| compound | space group | method | remark | result | measured |
|---|---|---|---|---|---|
| epsilon-titanium(II) oxide | - | optB88-vdW//rev-vdW-DF2 | not checked against measurements | formation energy from the elements -2.8 eV per atom | TiO (phase not stated): formation enthalpy = -524.17 kJ/mol |
| NaCl-type rhodium monohydride | - | r²SCAN+rVV10//rev-vdW-DF2 | not checked against measurements | formation energy from the elements 0.0 eV per atom | - |
| tetragonal trizinc diphosphide | - | r²SCAN+rVV10//rev-vdW-DF2 | not checked against measurements | formation energy from the elements (from solid Zn and black phosphorus) -0.3 eV per atom | - |
| B6C | Cmcm, orthorhombic | r²SCAN+rVV10//rev-vdW-DF2 | not checked against measurements | formation energy from the elements 0.0 eV per atom | - |
| MoAl5 | P6322, hexagonal | rev-vdW-DF2 | - | formation energy from the elements -0.2 eV per atom | - |
| ditungsten nitride | I41/amd, tetragonal | r2SCAN | - | formation energy from the elements -0.1 eV per atom | W2N (Fm-3m): formation enthalpy = -71 kJ/mol, or -0.245 eV/atom (298 K) |
| hexaboron monoxide | R-3m, rhombohedral | optB88-vdW//rev-vdW-DF2 | not checked against measurements | formation energy from the elements (from α-boron and O₂ gas) -0.8 eV per atom | - |
| Th2S3-type Ti2O3 | Pnma | RPBE//rev-vdW-DF2 | not checked against measurements | formation energy from the elements -2.6 eV per atom | Ti2O3 (β, R-3c): formation enthalpy = -1520.9 kJ/mol (298 K) |
| orthorhombic tungsten monophosphide | - | r²SCAN+rVV10//rev-vdW-DF2 | not checked against measurements | formation energy from the elements (from solid W and black phosphorus) -0.4 eV per atom | - |
| WC-type ruthenium monoboride | - | optB88-vdW//rev-vdW-DF2 | not checked against measurements | formation energy from the elements -0.3 eV per atom | - |
| Nb6Zn7 | R-3m, rhombohedral | r²SCAN+rVV10//rev-vdW-DF2 | not checked against measurements | formation energy from the elements -0.2 eV per atom | - |
| zirconium(I) bromide | R-3m, rhombohedral | r²SCAN+rVV10//rev-vdW-DF2 | not checked against measurements | formation energy from the elements (from solid Zr and Br₂ gas) -1.3 eV per atom | - |